At the HSE06 on r²SCAN geometries level, an O atom (neighbours Ga at 1.84 Å (which has 3 O), Zn at 1.97 Å (4 O), In at 2.15 Å (4 O); 2.6 Å from the defect) at an O vacancy holding one H (charge 0; as H on metal; the missing O was bonded to 1 Ga and 2 Zn; nearest metals Ga at 1.7 Å, Zn at 2.1 Å, In at 2.6 Å, Zn at 3.0 Å and Zn at 3.4 Å) in amorphous InGaZnO₄ (remark: not checked against measurements; a learned potential made the glass; this form is never the stable one in HSE06) shows a contact hyperfine parameter for O-17 of -78.0 MHz, a smallest-magnitude ¹⁷O A-tensor principal component of -60.0 MHz, a principal ¹⁷O hyperfine coupling constant of intermediate magnitude of -60.0 MHz and a largest-magnitude ¹⁷O A-tensor principal component of -114 MHz.